First-principles data

- HfMn2Al5 in I4/mmm: MS-B86bl net magnetization 0.00 μB/atom
- NiO3Se in Pnma, orthorhombic: HSE06 (remark: not the ground state) net magnetization 0.40 μB/atom
- W3VSe8 in P-6m2: rev-vdW-DF2 net magnetization 0.07 μB/atom
- Fe4PdPt in F-43m, cubic: r2SCAN+rVV10 net magnetization 1.99 μB/atom